Ti5NbC3N3 in P3m1, neutral Ti vacancy (site 4 of 5), 48-atom cell by DFT-PBEsol => mean density of states in a window of roughly ±0.4 eV centred on EF 0.307 states/eV per atom
Pd3In in Pm-3m by DFT (LDA) => mean density of states in a window of roughly ±0.4 eV centred on EF 0.738 states/eV per atom
SrPdP in P63/mmc by DFT-PBEsol (remark: doubtful) => mean density of states in a window of roughly ±0.4 eV centred on EF 0.522 states/eV per atom
Ti2Rh in I4/mmm by DFT (LDA) => mean density of states in a window of roughly ±0.4 eV centred on EF 0.677 states/eV per atom
Y2RuNi3Ga4 in P-4m2, neutral Ru on the Y site (RuY), 30-atom cell by DFT-HSE06 => mean density of states in a window of roughly ±0.4 eV centred on EF 0.395 states/eV per atom
Ti6FeCo in C2/m by DFT-r2SCAN => mean density of states in a window of roughly ±0.4 eV centred on EF 1.046 states/eV per atom, formation energy referenced to the Immm phases of Ti3Fe and Ti3Co 3.315 meV per atom
TlAuSe in C2/m, Se-site P (PSe), 1 in 12 by DFT-HSE06 => mean density of states in a window of roughly ±0.4 eV centred on EF 0.116 states/eV per atom
Y2TaPt9 in P4/mmm by SCAN+rVV10 => mean density of states in a window of roughly ±0.4 eV centred on EF 0.368 states/eV per atom
Y8As3Te4Se in R-3m by DFT-HSE06 => mean density of states in a window of roughly ±0.4 eV centred on EF 0.330 states/eV per atom
Zr2PdPt3Si4 in C222 by DFT-r2SCAN => mean density of states in a window of roughly ±0.4 eV centred on EF 0.520 states/eV per atom, formation energy referenced to the I4/mmm phases of ZrPt2Si2 and ZrPd2Si2 -7.352 meV per atom
ScHfSb in P4/nmm, neutral Sc interstitial (Sc_i), 24-atom cell by DFT-HSE06 => mean density of states in a window of roughly ±0.4 eV centred on EF 0.636 states/eV per atom
Pd7ZnAs2Te2 in I4/mmm by DFT-HSE06 => mean density of states in a window of roughly ±0.4 eV centred on EF 0.301 states/eV per atom
Mg2ZrPt3 in P-3m1, neutral Pt vacancy defect (VPt) (next to 5 Mg and 3 Zr), 36-atom cell by r2SCAN+SOC => mean density of states in a window of roughly ±0.4 eV centred on EF 0.448 states/eV per atom
PdNiIn2Bi in P3m1, neutral Ni interstitial (Ni_i), 30-atom cell by DFT-HSE06 => mean density of states in a window of roughly ±0.4 eV centred on EF 0.380 states/eV per atom
Ba2Au2SnAs in P-6m2 by DFT-r2SCAN (remark: doubtful) => mean density of states in a window of roughly ±0.4 eV centred on EF 0.424 states/eV per atom
Sc2ZrGa9 in P4/mmm by DFT (LDA) => mean density of states in a window of roughly ±0.4 eV centred on EF 0.391 states/eV per atom
BaCuSn in P-6m2, Cu-site Ag (AgCu), 1 in 8 by DFT (LDA) => mean density of states in a window of roughly ±0.4 eV centred on EF 0.744 states/eV per atom
LaPd2F8 in C2/m by DFT-r2SCAN (remark: doubtful: a missing or small moment may come from starting with too little spin, or none) => mean density of states in a window of roughly ±0.4 eV centred on EF 0.230 states/eV per atom
Ag3Al5 in P4mm by SOGGA => mean density of states in a window of roughly ±0.4 eV centred on EF 0.308 states/eV per atom
Ta3Ti2Ru7 in P-3m1 by DFT (LDA) => mean density of states in a window of roughly ±0.4 eV centred on EF 1.125 states/eV per atom
CrPd4 in I4/m by DFT-HSE06 (remark: not the ground state) => mean density of states in a window of roughly ±0.4 eV centred on EF 0.592 states/eV per atom, electron spin polarization in an energy window around EF 49.99 %, maximum local spin moment 3.673 μB
VW2B2 in P4/mbm, vanadium-site Sn (Sn_V), 1 in 6 by r2SCAN+SOC => mean density of states in a window of roughly ±0.4 eV centred on EF 0.405 states/eV per atom
TaWS2Se2 in R3m, neutral W vacancy defect (VW), 24-atom cell by BEEF-vdW => mean density of states in a window of roughly ±0.4 eV centred on EF 0.630 states/eV per atom
TiTa5Pt2 in P-4m2 by vdW-DF3-opt1 => mean density of states in a window of roughly ±0.4 eV centred on EF 0.817 states/eV per atom